We ran r²SCAN on Vac_O in monoclinic hafnia (4-coordinate O site, mean O–Hf bond length 2.20 Å, spin-only moments 1 μB (charge +1) and 0 μB (charge 0), charge +1 in a higher-lying local minimum) (remark: such values missed their lab check) and found that its E_rel (q = +1, from the q = 0 geometry) is 0.94 eV, its S (q = +1, from the q = 0 geometry) is 29, its energy of the effective phonon mode at charge +1, 1D configuration coordinate for the +1/0 transition is 26 meV, its E_rel (q = 0, from the q = +1 geometry) is 0.94 eV, its S (q = 0, from the q = +1 geometry) is 28 and its energy of the effective phonon mode at charge 0, 1D configuration coordinate for the +1/0 transition is 26 meV.

When the Vac_O–B_Si center in alpha-quartz silicon dioxide (spin magnetic moments of 0 and 1 μB in charge states +1 and 0, respectively, metastable in charge state +1) is calculated with DD-r2SCAN (remark: such values missed their lab check), the E_rel (q = +1, from the q = 0 geometry) is 2.37 eV, the S (q = +1, from the q = 0 geometry) is 60, the energy of the effective phonon mode at charge +1, 1D configuration coordinate for the +1/0 transition is 36 meV, the E_rel (q = 0, from the q = +1 geometry) is 3.05 eV, the S (q = 0, from the q = +1 geometry) is 57 and the energy of the effective phonon mode at charge 0, 1D configuration coordinate for the +1/0 transition is 50 meV.

When a vacancy of N next to a vacancy of Si in beta-Si3N4 (space group P63/m) (on the N site with 3 Si neighbours at a mean 1.73 Å, net spin 3 μB at charge +2 and 2 μB at charge +1) is calculated with DD-r2SCAN (remark: the same atoms are lower as another defect; the spin is unsure; such values missed their lab check), the E_rel (q = +2, from the q = +1 geometry) is 0.88 eV, the S (q = +2, from the q = +1 geometry) is 13, the energy of the effective phonon mode at charge +2, 1D configuration coordinate for the +2/+1 transition is 61 meV, the E_rel (q = +1, from the q = +2 geometry) is 0.86 eV, the S (q = +1, from the q = +2 geometry) is 12 and the energy of the effective phonon mode at charge +1, 1D configuration coordinate for the +2/+1 transition is 63 meV.

We ran HSE06 on the Ni_i–S_Si center in silicon (Si) (spin magnetic moments of 1 and 0 μB in charge states +1 and 0, respectively, metastable in charge state +1) (remark: it has rearranged away from the named sites; such values missed their lab check) and found that its E_rel (q = +1, from the q = 0 geometry) is 0.20 eV, its S (q = +1, from the q = 0 geometry) is 15, its energy of the effective phonon mode at charge +1, 1D configuration coordinate for the +1/0 transition is 14 meV, its E_rel (q = 0, from the q = +1 geometry) is 0.22 eV, its S (q = 0, from the q = +1 geometry) is 13 and its energy of the effective phonon mode at charge 0, 1D configuration coordinate for the +1/0 transition is 17 meV.

When F_i in monoclinic IGZO (InGaZnO4) (space group No. 10) (ordered-cation model, N↑ − N↓ equivalent to 1 μB at q = 0 and 0 μB at q = -1) is calculated with HSE06 (remark: such values missed their lab check), the E_rel (q = 0, from the q = -1 geometry) is 0.93 eV and the E_rel (q = -1, from the q = 0 geometry) is 1.89 eV.

We ran HISS on Vac_Zr in monoclinic zirconium dioxide (space group No. 14) (spin magnetic moments of 0 and 1 μB in charge states -2 and -3, respectively, metastable in charge state -3) (remark: one charge is never the lowest (negative U); a lower electronic state was found; from an extrapolated curve; such values missed their lab check) and found that its E_rel (q = -3, from the q = -2 geometry) is 4.86 eV.

We ran HISS on Te_O in β-gallium(III) oxide (space group No. 12) (3-coordinate O site, mean O–Ga bond length 1.91 Å, spin-only moments 0 μB (charge +6) and 1 μB (charge +5), charge +6 in a higher-lying local minimum) (remark: it has rearranged away from the named sites; the same atoms are lower as another defect; one charge is never the lowest (negative U); an unsure charge correction; such values missed their lab check) and found that its E_rel (q = +6, from the q = +5 geometry) is 2.19 eV, its S (q = +6, from the q = +5 geometry) is 46, its energy of the effective phonon mode at charge +6, 1D configuration coordinate for the +6/+5 transition is 44 meV, its E_rel (q = +5, from the q = +6 geometry) is 1.81 eV, its S (q = +5, from the q = +6 geometry) is 53 and its energy of the effective phonon mode at charge +5, 1D configuration coordinate for the +6/+5 transition is 31 meV.

We ran HISS on the H_i–Ge_Ga center in gallium(III) nitride (GaN) (spin magnetic moments of 0 and 1 μB in charge states +2 and +1, respectively, metastable in charge state +2) (remark: one charge is never the lowest (negative U); the pair isn't bound at some charges; such values missed their lab check) and found that its E_rel (q = +2, from the q = +1 geometry) is 1.45 eV, its S (q = +2, from the q = +1 geometry) is 44, its energy of the effective phonon mode at charge +2, 1D configuration coordinate for the +2/+1 transition is 31 meV, its energy of the effective phonon mode at charge +1, 1D configuration coordinate for the +2/+1 transition is 31 meV and its emission bandwidth at 0 K for hole capture by a center of charge +1 is 0.41 eV.

When a vacancy of O in Si2N2O (space group Cmc21) (net spin 0 μB at charge 0 and 1 μB at charge -1) is calculated with DD-r2SCAN (remark: such values missed their lab check), the E_rel (q = 0, from the q = -1 geometry) is 1.18 eV, the S (q = 0, from the q = -1 geometry) is 19, the energy of the effective phonon mode at charge 0, 1D configuration coordinate for the 0/-1 transition is 56 meV, the E_rel (q = -1, from the q = 0 geometry) is 1.03 eV, the S (q = -1, from the q = 0 geometry) is 16 and the energy of the effective phonon mode at charge -1, 1D configuration coordinate for the 0/-1 transition is 55 meV.

When O_N in cubic boron nitride (BN) (space group No. 216) (spin-polarized, total moment 0 μB at charge state +1 and 1 μB at charge state 0) is calculated with DD-r2SCAN (remark: one charge is never the lowest (negative U); such values missed their lab check), the E_rel (q = +1, from the q = 0 geometry) is 1.14 eV, the S (q = +1, from the q = 0 geometry) is 14, the energy of the effective phonon mode at charge +1, 1D configuration coordinate for the +1/0 transition is 75 meV, the energy of the effective phonon mode at charge 0, 1D configuration coordinate for the +1/0 transition is 68 meV and the emission bandwidth at 0 K for hole capture by a center of charge 0 is 0.61 eV.

We ran r²SCAN on Vac_Si in 4H-silicon carbide (Si_k site, net magnetic moment 2 μB when the charge is -2 and 1 μB when it is -3) (remark: such values missed their lab check) and found that its E_rel (q = -2, from the q = -3 geometry) is 0.29 eV, its S (q = -2, from the q = -3 geometry) is 3.8, its energy of the effective phonon mode at charge -2, 1D configuration coordinate for the -2/-3 transition is 64 meV, its E_rel (q = -3, from the q = -2 geometry) is 0.26 eV, its S (q = -3, from the q = -2 geometry) is 3.4 and its energy of the effective phonon mode at charge -3, 1D configuration coordinate for the -2/-3 transition is 66 meV.

We ran HSE06 on Al_Si in tetragonal hafnium orthosilicate (HfSiO4) (space group No. 141) (spin-polarized, total moment 2 μB at charge state +1 and 1 μB at charge state 0) (remark: the same atoms are lower as another defect; from an extrapolated curve; such values missed their lab check) and found that its E_rel (q = +1, from the q = 0 geometry) is 0.93 eV and its S (q = +1, from the q = 0 geometry) is 26.

We ran HSE06 on Sb on Mo's site in 2H-MoTe2 (space group P63/mmc) (remark: unreliable, as a larger cell changes the relaxation energy greatly; this method missed its lab check on levels) and found that its reorganisation energy λ for electron capture by a centre of charge 0 is 0.06 eV.

We ran r²SCAN on Ru on Al's site in alpha-Al2O3 (space group R-3c) (net spin 1 μB at charge 0 and 0 μB at charge -1) (remark: such values missed their lab check) and found that its E_rel (q = 0, from the q = -1 geometry) is 1.06 eV, its S (q = 0, from the q = -1 geometry) is 13, its energy of the effective phonon mode at charge 0, 1D configuration coordinate for the 0/-1 transition is 73 meV, its E_rel (q = -1, from the q = 0 geometry) is 1.04 eV, its S (q = -1, from the q = 0 geometry) is 13 and its energy of the effective phonon mode at charge -1, 1D configuration coordinate for the 0/-1 transition is 71 meV.

We ran HISS on Vac_Al in aluminum nitride (AlN) (spin-polarized, total moment 2 μB at charge state -1 and 1 μB at charge state -2) (remark: such values missed their lab check) and found that its E_rel (q = -1, from the q = -2 geometry) is 0.87 eV, its S (q = -1, from the q = -2 geometry) is 13, its energy of the effective phonon mode at charge -1, 1D configuration coordinate for the -1/-2 transition is 60 meV, its E_rel (q = -2, from the q = -1 geometry) is 0.90 eV, its S (q = -2, from the q = -1 geometry) is 13 and its energy of the effective phonon mode at charge -2, 1D configuration coordinate for the -1/-2 transition is 63 meV.

We ran HISS on Pt_Hf in monoclinic HZO (HfZrO4) (space group No. 7) (spin magnetic moments of 1 and 0 μB in charge states -1 and -2, respectively, metastable in charge state -1) (remark: such values missed their lab check) and found that its E_rel (q = -1, from the q = -2 geometry) is 1.16 eV, its S (q = -1, from the q = -2 geometry) is 31, its energy of the effective phonon mode at charge -1, 1D configuration coordinate for the -1/-2 transition is 32 meV, its E_rel (q = -2, from the q = -1 geometry) is 1.39 eV, its S (q = -2, from the q = -1 geometry) is 38 and its energy of the effective phonon mode at charge -2, 1D configuration coordinate for the -1/-2 transition is 32 meV.